{"compound": "C2H6I5SeTa", "space_group": "Cmc21", "method": "MS1", "remark": "doubtful", "hole mass (harmonic mean over directions) [m_e]": 1.635}
{"compound": "C8H18N2O4", "space_group": "C2/m", "system": "P = 4 GPa", "method": "mTASK", "remark": "doubtful", "hole mass (harmonic mean over directions) [m_e]": 4.066}
{"compound": "Na3Sr3Sb2Bi", "space_group": "P-62m", "method": "SCAN+rVV10", "hole mass (harmonic mean over directions) [m_e]": 0.286}
{"compound": "PbCd4S3Se2", "space_group": "R3m", "method": "PBEsol", "hole mass (harmonic mean over directions) [m_e]": 0.372}